According to HSE06 ΔSCF on r2SCAN geometries, Y on Ca's site next to interstitial H in CaF2 in Fm-3m (charge 0, atom: Ca with 8 F at 2.34 to 2.40 Å, 2.7 Å from the defect) (remark: such values missed their lab check, which had only other elements) has a change in calcium 2p binding energy from its perfect-crystal value of -0.12 eV.
According to PBEsol ΔSCF on r2SCAN geometries, the Al_Ga-Ca_Ga associate in wurtzite GaN in P63mc, No. 186 (charge -1, atom: Ca with 4 N at 2.22 to 2.24 Å, part of the defect) (remark: such values missed their lab check, which had only other elements) has a Ca 2p BE shift referenced to the calcium-on-gallium defect with charge -1 of 0.03 eV.